First-principles data

According to PBEsol+D3, tetragonal Al2PAs (P-4m2) (under biaxial strain of -2% in the (110) plane) has an E(ε) − E(0) of 6.476 meV/atom and an average in-plane normal stress (+ tensile, − compressive) of -2.457 GPa.

According to SevenNet-0 (machine-learned potential), tetragonal KHBr2 (I4/mcm) has a frequency of the lowest Γ-point optical mode (negative values denote imaginary frequencies) of -662.9 cm-1.

At the r2SCAN+D4 level, trigonal Cd2SrBa2 (P-3m1) shows a DOS near E_F (about ±0.2 eV) of 1.119 states/eV per atom.

At the r2SCAN+SOC level, cubic SnGe5N8 (F-43m) shows a m_h* (harmonic average over directions) of 0.934 m0.